Calculated properties

formula  symmetry  system  functional  largest on-site spin moment [Bohr magnetons]
C4H12CuN2O4  #14  P = 1 GPa  HSE06+D3  0.691